DFT results

At the r²SCAN+SOC level, trigonal Rb₃CuHg₂Cl₈ [P-3m1, No. 164] shows a hole-band spin splitting of 0.00 meV, a coefficient α of the SOC-induced valence-band spin splitting of 0.00 eV Å, an energy separation of the spin-split conduction bands of 0.00 meV and a SOC-induced spin-splitting parameter α (conduction band) of 0.00 eV Å. At the r²SCAN+SOC level, C11H17ClO2 [P-1] shows a hole-band spin splitting of 0.00 meV, a coefficient α of the SOC-induced valence-band spin splitting of 0.00 eV Å, an energy separation of the spin-split conduction bands of 0.00 meV and a SOC-induced spin-splitting parameter α (conduction band) of 0.00 eV Å. According to r²SCAN+SOC, orthorhombic HCl (hydrogen chloride) [Cmc2₁, No. 36] has a hole-band spin splitting of 0.00 meV and an energy separation of the spin-split conduction bands of 0.00 meV. According to r²SCAN+SOC, triclinic C₁₄H₁₃F₃O₅ [P-1, No. 2] has a hole-band spin splitting of 0.00 meV, a coefficient α of the SOC-induced valence-band spin splitting of 0.00 eV Å, an energy separation of the spin-split conduction bands of 0.00 meV and a SOC-induced spin-splitting parameter α (conduction band) of 0.00 eV Å. According to r²SCAN+SOC, rhombohedral Cs₂Cd(SeO₃)₂ [R-3m, No. 166] has a hole-band spin splitting of 0.00 meV, a coefficient α of the SOC-induced valence-band spin splitting of 0.00 eV Å, an energy separation of the spin-split conduction bands of 0.00 meV and a SOC-induced spin-splitting parameter α (conduction band) of 0.00 eV Å. At the r²SCAN+SOC level, tetragonal K₄AsBr [I4₁/amd, No. 141] shows a hole-band spin splitting of 0.00 meV, a coefficient α of the SOC-induced valence-band spin splitting of 0.00 eV Å, an energy separation of the spin-split conduction bands of 0.00 meV and a SOC-induced spin-splitting parameter α (conduction band) of 0.00 eV Å. According to r²SCAN+SOC, monoclinic Pb₂In(PO₄)(P₂O₇) [P2₁/c, No. 14] has a hole-band spin splitting of 0.00 meV, a coefficient α of the SOC-induced valence-band spin splitting of 0.00 eV Å, an energy separation of the spin-split conduction bands of 0.00 meV and a SOC-induced spin-splitting parameter α (conduction band) of 0.00 eV Å. According to r²SCAN+SOC, kröhnkite-type Na₂Cd(SeO₄)₂·2H₂O has a hole-band spin splitting of 0.00 meV, a coefficient α of the SOC-induced valence-band spin splitting of 0.00 eV Å, an energy separation of the spin-split conduction bands of 0.00 meV and a SOC-induced spin-splitting parameter α (conduction band) of 0.00 eV Å. According to r²SCAN+SOC, triclinic Ba₄Ti₁₁O₂₆ [P1, No. 1] has a hole-band spin splitting of 3 meV and an energy separation of the spin-split conduction bands of 0.00 meV. According to r²SCAN+SOC, monoclinic ordered Cs₀.₅K₀.₅SbO₂ [C2, No. 5] has a hole-band spin splitting of 0.00 meV and an energy separation of the spin-split conduction bands of 15 meV. According to r²SCAN+SOC, triclinic CaAsSe₃ [P1, No. 1] has a hole-band spin splitting of 58 meV, an energy separation of the spin-split conduction bands of 4 meV and a SOC-induced spin-splitting parameter α (conduction band) of 0.16 eV Å. According to r²SCAN+SOC, monoclinic Tl₃O(OH) [C2/m, No. 12] has a hole-band spin splitting of 0.00 meV, a coefficient α of the SOC-induced valence-band spin splitting of 0.00 eV Å, an energy separation of the spin-split conduction bands of 0.00 meV and a SOC-induced spin-splitting parameter α (conduction band) of 0.00 eV Å. According to r²SCAN+SOC, triclinic C₂₂H₂₄N₂O₆ [P-1, No. 2] has a hole-band spin splitting of 0.00 meV, a coefficient α of the SOC-induced valence-band spin splitting of 0.00 eV Å, an energy separation of the spin-split conduction bands of 0.00 meV and a SOC-induced spin-splitting parameter α (conduction band) of 0.00 eV Å. At the r²SCAN+SOC level, monoclinic Zn₃(PO₄)₂·H₂O [P2₁/c, No. 14] shows a hole-band spin splitting of 0.00 meV, a coefficient α of the SOC-induced valence-band spin splitting of 0.00 eV Å, an energy separation of the spin-split conduction bands of 0.00 meV and a SOC-induced spin-splitting parameter α (conduction band) of 0.00 eV Å. At the r²SCAN+SOC level, monoclinic ordered Cs₀.₅Rb₀.₅BeAs [Cm, No. 8] shows a hole-band spin splitting of 0.00 meV, a coefficient α of the SOC-induced valence-band spin splitting of 0.09 eV Å and an energy separation of the spin-split conduction bands of 3 meV. According to r²SCAN+SOC, Rb2K2OAt2 [I4/mmm] has a hole-band spin splitting of 0.00 meV, a coefficient α of the SOC-induced valence-band spin splitting of 0.00 eV Å, an energy separation of the spin-split conduction bands of 0.00 meV and a SOC-induced spin-splitting parameter α (conduction band) of 0.00 eV Å. At the r²SCAN+SOC level, Cs2U2W2O13 [P-1] shows a hole-band spin splitting of 0.00 meV, a coefficient α of the SOC-induced valence-band spin splitting of 0.00 eV Å, an energy separation of the spin-split conduction bands of 0.00 meV and a SOC-induced spin-splitting parameter α (conduction band) of 0.00 eV Å. At the r²SCAN+SOC level, C18H14N2O3S [P-1] shows a hole-band spin splitting of 0.00 meV, a coefficient α of the SOC-induced valence-band spin splitting of 0.00 eV Å, an energy separation of the spin-split conduction bands of 0.00 meV and a SOC-induced spin-splitting parameter α (conduction band) of 0.00 eV Å. At the r²SCAN+SOC level, AgSCl5 [Imma] shows a hole-band spin splitting of 0.00 meV, a coefficient α of the SOC-induced valence-band spin splitting of 0.00 eV Å, an energy separation of the spin-split conduction bands of 0.00 meV and a SOC-induced spin-splitting parameter α (conduction band) of 0.00 eV Å. At the r²SCAN+SOC level, monoclinic Ca₂Sn₃O₈ [C2/m, No. 12] shows a hole-band spin splitting of 0.00 meV, a coefficient α of the SOC-induced valence-band spin splitting of 0.00 eV Å, an energy separation of the spin-split conduction bands of 0.00 meV and a SOC-induced spin-splitting parameter α (conduction band) of 0.00 eV Å. At the r²SCAN+SOC level, orthorhombic CaAgP [Pnma, No. 62] shows a hole-band spin splitting of 0.00 meV, a coefficient α of the SOC-induced valence-band spin splitting of 0.00 eV Å, an energy separation of the spin-split conduction bands of 0.00 meV and a SOC-induced spin-splitting parameter α (conduction band) of 0.00 eV Å. At the r²SCAN+SOC level, monoclinic ZnIn₂F₄ [P2₁/m, No. 11] shows a hole-band spin splitting of 0.00 meV, a coefficient α of the SOC-induced valence-band spin splitting of 0.00 eV Å, an energy separation of the spin-split conduction bands of 0.00 meV and a SOC-induced spin-splitting parameter α (conduction band) of 0.00 eV Å. According to r²SCAN+SOC, monoclinic SrCaSn(PO₄)₂ [P2₁/m, No. 11] has a hole-band spin splitting of 0.00 meV, a coefficient α of the SOC-induced valence-band spin splitting of 0.00 eV Å, an energy separation of the spin-split conduction bands of 0.00 meV and a SOC-induced spin-splitting parameter α (conduction band) of 0.00 eV Å. At the r²SCAN+SOC level, orthorhombic Cs₂Te (caesium telluride) [Pnma, No. 62] shows a hole-band spin splitting of 0.00 meV, a coefficient α of the SOC-induced valence-band spin splitting of 0.00 eV Å, an energy separation of the spin-split conduction bands of 0.00 meV and a SOC-induced spin-splitting parameter α (conduction band) of 0.00 eV Å. At the r²SCAN+SOC level, orthorhombic K₃Al₂(PO₄)₃ [Pna2₁, No. 33] shows a hole-band spin splitting of 0.00 meV and an energy separation of the spin-split conduction bands of 0.00 meV. According to r²SCAN+SOC, monoclinic Rb₂GeOSeS [C2/m, No. 12] has a hole-band spin splitting of 0.00 meV, a coefficient α of the SOC-induced valence-band spin splitting of 0.00 eV Å, an energy separation of the spin-split conduction bands of 0.00 meV and a SOC-induced spin-splitting parameter α (conduction band) of 0.00 eV Å. At the r²SCAN+SOC level, monoclinic CsHg₅Cl₁₁ [C2/m, No. 12] shows a hole-band spin splitting of 0.00 meV, a coefficient α of the SOC-induced valence-band spin splitting of 0.00 eV Å, an energy separation of the spin-split conduction bands of 0.00 meV and a SOC-induced spin-splitting parameter α (conduction band) of 0.00 eV Å. At the r²SCAN+SOC level, triclinic C₇H₁₃N₅ [P-1, No. 2] shows a hole-band spin splitting of 0.00 meV, a coefficient α of the SOC-induced valence-band spin splitting of 0.00 eV Å, an energy separation of the spin-split conduction bands of 0.00 meV and a SOC-induced spin-splitting parameter α (conduction band) of 0.00 eV Å. At the r²SCAN+SOC level, monoclinic ZnGeN₂ (zinc germanium nitride) [P2₁/c, No. 14] shows a hole-band spin splitting of 0.00 meV, a coefficient α of the SOC-induced valence-band spin splitting of 0.00 eV Å, an energy separation of the spin-split conduction bands of 0.00 meV and a SOC-induced spin-splitting parameter α (conduction band) of 0.00 eV Å. According to r²SCAN+SOC, monoclinic CsSrAsSe₄ [P2₁/m, No. 11] has a hole-band spin splitting of 0.00 meV, a coefficient α of the SOC-induced valence-band spin splitting of 0.00 eV Å, an energy separation of the spin-split conduction bands of 0.00 meV and a SOC-induced spin-splitting parameter α (conduction band) of 0.00 eV Å. According to r²SCAN+SOC, Li2Zr2Ir2SnGe [P-4m2] has a hole-band spin splitting of 30 meV, a coefficient α of the SOC-induced valence-band spin splitting of 0.34 eV Å and an energy separation of the spin-split conduction bands of 140 meV. According to r²SCAN+SOC, orthorhombic SrTe₂ [Pnma, No. 62] has a hole-band spin splitting of 0.00 meV, a coefficient α of the SOC-induced valence-band spin splitting of 0.00 eV Å, an energy separation of the spin-split conduction bands of 0.00 meV and a SOC-induced spin-splitting parameter α (conduction band) of 0.00 eV Å.